Simulation summary

According to mTASK, the (11-20) surface of Sc3HfPd4 (R-3m) (4.6 Å film) has a workfunction of 2.85 eV.